DFT results

Calculations on GeSb₂Te₇Y₂ (space group P3m1) (-1.5% (0001) biaxial strain) with rev-vdW-DF2 yield a strain normal to the (0001) plane of 1.147 %.
With r2SCAN, we obtain for AlBN₆Sc₄ (space group P3m1) (at the lattice parameters of Ga₄AlBN₆) a mean distance to the nearest neighbour of 1.805 Å and a mean distance from the Sc site to its 4 nearest neighbours of 1.948 Å.
With WC, we obtain for orthorhombic palladium monosilicide (pressurized to 1.5 GPa) (remark: doubtful: the k-mesh, or the interpolation on it, may be too coarse) a density of states within about 0.2 eV of the Fermi level of 0.273 states/eV per atom.
Calculations on As₂Cd₂Sr (space group P3̄m1) (+2% uniaxial deformation along [11̄00]) with PET-MAD-S 1.6 (machine-learned potential) yield a volume of 26.1 Å³ per atom.
With r2SCAN, we obtain for Hf2TiVN4 (space group P4mm) (at 2 GPa) a volume of 10.4 Å³ per atom.
Calculations on Al₅As₆Ga (space group P31m) with PET-MAD-S 1.6 (machine-learned potential) yield a volume of 22.9 Å³ per atom.
With vdW-DF-C09, we obtain for Hf2ZrSSe5 (space group P3m1) a hole mass (harmonic mean over directions) of 0.300 m_e.
With PBEsol, we obtain for a sheet of GeSSe (on the lattice of SnSSe) (remark: doubtful) an electron affinity of 5.86 eV.
Calculations on CGe₂ (space group P3̄m1) with LDA yield a density of states within about 0.2 eV of the Fermi level of 0.251 states/eV per atom.
With MACE-MPA-0 (machine-learned potential), we obtain for ordered Ge₀.₅Si₂Sn₀.₅C₂ (space group P3m1) (remark: doubtful: it relaxed to a cell whose proportions differ from the given one's by over 8%) a volume of 13.4 Å³ per atom.
Calculations on Ta₂Zr (space group I4/mmm) (-1.5% uniaxial deformation along [001]) with PBEsol yield a mean transverse strain of 0.543 %.
With Tersoff (force field), we obtain for ordered Ge₀.₇Si₀.₃ (space group R3m) (+1.5% (0001) biaxial strain) a volume of 22.3 Å³ per atom.